First-principles data

Within r²SCAN, the (100) surface of Mg2Zn3SSe4 (Imm2) (8.0 Å film) is found to have an ionization energy of 6.2 eV.

Y on the Ba site (site 2 of 2) in trigonal Ba₃Hf₂BiO₉ (#147) (1 in every 9 substituted) was studied in MACE-MPA-0 (machine-learned potential), where its energy of substitution equals -1.4 eV.

Within AM05, trigonal NbV₅ (101̄0) (#164) (11.1 Å thick film) (remark: doubtful: it includes the strain energy of another functional's geometry) is found to have a surface energy γ of 3.0 J m-2.

Within r2SCAN+SOC, tetragonal RhAuIn₄ (101) (#123) (3.7 Å thick film) is found to have a workfunction of 4.0 eV.

Within r²SCAN, orthorhombic SrCo₂O₃ (#65) is found to have a V/N of 13 Å^3/atom.

Within r²SCAN, monoclinic V₂TaNb₂C₅ (#12) is found to have a V/N of 10 Å^3/atom.

monoclinic Ag₄Cu₃ (100) (#12) (9.4 Å thick film) was studied in r2SCAN+SOC, where its workfunction equals 4.4 eV.

A neutral B vacancy in SrRh2B2N (I4/mmm) (30-atom cell) was studied in r²SCAN, where its DOS within ~0.4 eV of E_F equals 0.458 states/eV per atom.

monoclinic FeTa₂O₆ (#12) was studied in HSE, where its heat of formation equals -2.7 eV atom⁻¹.

monoclinic Fe₂IrRh₆ (001) (#12) (19.3 Å thick film) was studied in GGA-PBEsol, where its theoretical VBM–CBM gap equals 0.0 eV.

monoclinic Mo₂N₃ (010) (#8) (17.1 Å thick film) was studied in GGA-PBEsol (remark: doubtful), where its workfunction equals 4.2 eV.

A neutral Ag interstitial in tetragonal Ba₂MgAg₂ (#127) (30-atom supercell, referenced to the pure elements) was studied in HSE (remark: doubtful: it includes the strain energy of another functional's geometry), where its E_form equals 0.3 eV.